DFT results

Crystal  Symmetry  System  Theory  Remark  Surface energy σ [J m⁻²]
TaNdCa2O6(0 0 1) surface  P21, #4  -  DFT (r2SCAN)  -  1.21
Cu3BaSe3(0 1 1) surface  Immm, #71  -  DFT (r2SCAN)  -  0.32
Al8Fe3(1 0 -1) surface  C2/c, #15  -  r²SCAN+rVV10  -  1.76
CdBeGe2P4(1 0 3) surface  I-4, #82  -  DFT (r2SCAN)  may be polar  0.87
PaSc3Os4  P4/mmm  (112) surface  DFT (r2SCAN)  -  2.04
CoTc2(1 3 1) surface  Cmcm, #63  -  DFT (r2SCAN)  -  2.50
CoSc4Ge8(1 1 2) surface  Pmm2, #25  nonmagnetic calculation  DFT (r2SCAN)  -  1.08
K2WSe4 (potassium tetraselenotungstate)  Pnma, #62  (2 1 0) slab  r²SCAN+rVV10  -  0.25
PrAg2Si2  I4/mmm  (112) surface  DFT (r2SCAN)  -  1.17
Nb4CoSi  P4/mcc  (100) surface, no spin  DFT (r2SCAN)  -  2.80
Y2Ti2Co15  R-3m  (01-11) surface  DFT (r2SCAN)  -  2.23
InCdSbTe(10-14) surface  R3m, #160  -  DFT (r2SCAN)  -  0.46
NbZrSi(1 0 1) surface  Pnma, #62  -  DFT (r2SCAN)  -  2.22
AgCaAs(20-21) surface  P-62m, #189  -  DFT (r2SCAN)  -  0.85
IrNbGe(1 0 1) surface  Pnma, #62  -  DFT (r2SCAN)  -  2.18
AgTe5(1 1 0) surface  Cmcm, #63  -  r²SCAN+rVV10  -  0.37